First-principles data

RbMg4P2Bi (R-3m) by SOGGA => directional harmonic mean hole mass ⟨1/m_h*⟩⁻¹ 0.187 m_0